First-principles data

Crystal  Symmetry  experiment  Method  Result
Mg6CoGe2H6  P-3m1, #164  -  DFT (r2SCAN)  heat of formation -0.29 eV per atom
Na2ZnNCl  P4/mmm, #123  -  r2SCAN+rVV10  average volume per atom 17.2 Å³/atom
SnI2·2H2O  I-4m2, #119  -  rev-vdW-DF2  magnetic moment per atom 0.00 Bohr magnetons per atom
Si3H  P-3m1, #164  -  r2SCAN+D3  theoretical band gap 1.04 eV
NdRu2Ir2B4  P42, #77  -  r2SCAN+rVV10  transport spin polarization (negative if minority spins dominate) 0.0 %; vF (rms) 3.22 10⁵ m/s; min. plasma freq. over all directions 1.31 eV; resistivity–mean free path product 33.2 10⁻¹⁶ Ω m²; ρλ figure of merit along the optimum axis 15.0 10⁻¹⁶ Ω m²; highest ρλ among the transport axes 84.4 10⁻¹⁶ Ω m²
KBeSb  P-6m2, #187  -  evGW0 from r2SCAN  lowest direct quasiparticle bandgap at the evGW₀ level 2.23 eV
CaHfRh4Si4  P4/mmm, #123  -  DFT (r2SCAN)  heat of formation -1.00 eV per atom
TlOCl  Pmmn  -  r2SCAN+rVV10  me* 0.28 m₀
magnesium chloride (MgCl2)  P42/mnm, #136  MgCl2 (R-3m): cohesive energy = 1032.4 kJ/mol (298.15 K, atomisation enthalpy at 298 K); MgCl2 (hexagonal, R-3m): density = 2320 kg/m³, or 2.32 g/cm³ (298 K)  DFT (r2SCAN)  ρ 2.41 g/cc; energy relative to the most stable decomposition products 26 meV atom⁻¹; E_coh per atom 3.57 eV per atom
magnesium indium selenide (MgIn2Se4)  Imma, #74  -  r2SCAN+rVV10  magnetic moment per atom 0.00 Bohr magnetons per atom
KB4N4  P-6m2  -  DFT (r2SCAN)  optical transmission window width above the lowest-energy plasmon 3.54 eV; width of the energy window where the principal components of Re ε differ in sign 0.95 eV; chroma C* 13; L* colour parameter 46; redness (a*) 2; color coordinate b* 13
Ba5Re3O15Br  P63cm, #185  -  hybrid DFT (HSE06)  theoretical band gap 4.08 eV